{"formula": "Ba₄Ga₆O₁₃", "sg": "#45", "xc": "a search for surface states (r²SCAN)", "remark": "the crystal distorts in a learned potential", "computed reach of empty surface states into the gap [eV]": 0.17, "computed reach of filled surface states into the gap [eV]": 0.00, "computed part of the gap that surface states fill [eV]": 0.17}
{"formula": "(001)-oriented NdCo₂Ge₂ surface", "sg": "#139", "xc": "DFT-r2SCAN", "work function [eV]": 2.26}
{"formula": "(02-21)-oriented Nb₃Mo₃AlSn surface", "sg": "#146", "xc": "DFT-r2SCAN", "surface energy [J/m2]": 2.49}
{"formula": "(10-17)-oriented LiBiGe₃Te₅ surface", "sg": "#160", "xc": "r²SCAN+rVV10", "surface energy [J/m2]": 0.41}
{"formula": "(C4H4N2)(C2I2)", "sg": "P-1", "xc": "r²SCAN+rVV10", "density [g/cm³]": 2.81, "energy above competing phases [meV/atom]": 530, "cohesive energy [eV/atom]": 4.55}
{"formula": "Mg₆Pb₂Si", "sg": "#71", "xc": "DFT-r2SCAN", "shear modulus [GPa]": 37, "Young's modulus [GPa]": 88}
{"formula": "ordered Sn₀.₅Ge₀.₅Te", "sg": "#6", "case": "As_{Te}", "xc": "the study of a defect (r²SCAN+rVV10, against HSE06's band edges)", "defect's formation energy in mid-gap, under the growth that favours it [eV]": 0.10, "defect's formation energy in mid-gap on its cheapest site, under the growth that favours it [eV]": 0.10}
{"formula": "Pd₃Te₂", "sg": "#72", "xc": "DFT-r2SCAN", "volume [Å³/atom]": 20.0}